We ran DFT (r2SCAN) on La3Ru2In3 (space group C2/m) and found that its bulk modulus is 67 GPa.
When Sc2SnO2 (space group I4/mmm) is calculated with DFT (r2SCAN), the bulk modulus is 80 GPa.
When FeNi4 (space group I4/m) is calculated with DFT (r2SCAN), the bulk modulus is 210 GPa.
We ran DFT (r2SCAN) on Bi3AlMo2O12 (space group C2/c) and found that its bulk modulus is 85 GPa.
When Ca5Ta4O15 (space group P-3c1) is calculated with DFT (r2SCAN), the bulk modulus is 154 GPa.
We ran DFT (r2SCAN) on Sr2Rh4PtB4 (space group Fmmm) and found that its bulk modulus is 167 GPa.
When CrGeWO6 (space group P4_2nm) is calculated with r²SCAN+U, the bulk modulus is 254 GPa.
We ran DFT (r2SCAN) on BaLa2Ag3 (space group P4/mmm) and found that its bulk modulus is 42 GPa.
When DyCu3Mn4O12 (space group Im-3) is calculated with r²SCAN+U, the bulk modulus is 222 GPa.
When TiCoIrGa (space group F-43m) is calculated with DFT (r2SCAN), the bulk modulus is 209 GPa.
We ran r²SCAN+rVV10 on CuTeSe3 (space group P-1) and found that its bulk modulus is 21 GPa.
When La3SiN (space group Pnma) is calculated with r²SCAN+rVV10, the bulk modulus is 75 GPa.